| crystal | symmetry | system | theory | remark | result |
|---|---|---|---|---|---|
| ZrPd2Si2 | I4/mmm | neutral Zr vacancy, 25-atom cell | HSE | - | density of electronic states g(E) within roughly 0.4 eV on either side of the Fermi level 0.447 states/eV per atom |
| Ba2AuSi | R3m | neutral Ba vacancy (site 2 of 2), 28-atom cell | GGA-PBEsol | - | density of electronic states g(E) within roughly 0.4 eV on either side of the Fermi level 0.731 states/eV per atom |
| GaNi2Ca | C2/m, monoclinic | point defect Ti_{Ca} (20-fold site), substituted fraction x = 1/9 | BEEF-vdW | - | density of electronic states g(E) within roughly 0.4 eV on either side of the Fermi level 0.596 states/eV per atom; degree of spin polarisation around E_F 8.14 %; total spin magnetic moment of the cell 1.331 μ_B; highest spin magnetic moment among all atomic sites 0.992 μ_B |
| Ag3AsO4 | P-43n, cubic | point defect Ti_{As}, substituted fraction x = 1/4 | GGA-PBEsol | - | density of electronic states g(E) within roughly 0.4 eV on either side of the Fermi level 0.396 states/eV per atom |
| TiRh3 | Pm-3m | - | LDA | - | density of electronic states g(E) within roughly 0.4 eV on either side of the Fermi level 0.852 states/eV per atom |
| InZr3CN | P-3m1, trigonal | neutral point defect V_{N}, supercell of 36 atoms | HSE | - | density of electronic states g(E) within roughly 0.4 eV on either side of the Fermi level 0.301 states/eV per atom |
| Bi3CuLa5 | P63/mcm, hexagonal | - | HSE | doubtful: a missing or small moment may come from starting with too little spin, or none | density of electronic states g(E) within roughly 0.4 eV on either side of the Fermi level 0.854 states/eV per atom |
| Ni2Ge | P63/mmc, hexagonal | point defect Mn_{Ni} (11-fold site), substituted fraction x = 1/24 | HSE | - | density of electronic states g(E) within roughly 0.4 eV on either side of the Fermi level 0.375 states/eV per atom; degree of spin polarisation around E_F 1.28 %; total spin magnetic moment of the cell 4.161 μ_B; highest spin magnetic moment among all atomic sites 3.954 μ_B |
| OsNiBa2O6 | Fm-3m, cubic | point defect N_{O}, substituted fraction x = 1/24 | r²SCAN | - | density of electronic states g(E) within roughly 0.4 eV on either side of the Fermi level 0.287 states/eV per atom; degree of spin polarisation around E_F 98.51 %; total spin magnetic moment of the cell 15 μ_B; highest spin magnetic moment among all atomic sites 1.736 μ_B |
| Nb2Ta5C7 | R-3m, rhombohedral | vanadium on the Ta site (site 2 of 3), 20% V-doped | GGA-PBEsol | - | density of electronic states g(E) within roughly 0.4 eV on either side of the Fermi level 0.360 states/eV per atom |
| L10 FeNi | P4/mmm, tetragonal | point defect Nb_{Ni}, substituted fraction x = 1/16 | r²SCAN | - | density of electronic states g(E) within roughly 0.4 eV on either side of the Fermi level 0.638 states/eV per atom; degree of spin polarisation around E_F -54.97 %; highest spin magnetic moment among all atomic sites 2.929 μ_B |
| Nb2Ta2HfC5 | C2/m, monoclinic | point defect Ge_{C} (next to 1 Hf, 2 Nb and 3 Ta), substituted fraction x = 1/15 | optPBE-vdW | - | density of electronic states g(E) within roughly 0.4 eV on either side of the Fermi level 0.335 states/eV per atom |
| PdMg11Ca | P-1, triclinic | neutral point defect Pd_{Mg} (next to 2 Ca, 9 Mg and 1 Pd), supercell of 26 atoms | HSE | - | density of electronic states g(E) within roughly 0.4 eV on either side of the Fermi level 0.413 states/eV per atom |
| Cu2MgO3 | Pmmn, orthorhombic | point defect Na_{Cu}, 12.5% Na-doped | BEEF-vdW | - | density of electronic states g(E) within roughly 0.4 eV on either side of the Fermi level 0.362 states/eV per atom |
| double perovskite OsLiBa2O6 | - | neutral point defect V_{Ba}, supercell of 40 atoms | TM | - | density of electronic states g(E) within roughly 0.4 eV on either side of the Fermi level 0.420 states/eV per atom |
| InRuLa | P31m, trigonal | neutral point defect La_{Ru} (next to 3 In and 6 La), supercell of 27 atoms | r2SCAN+SOC | - | density of electronic states g(E) within roughly 0.4 eV on either side of the Fermi level 0.705 states/eV per atom |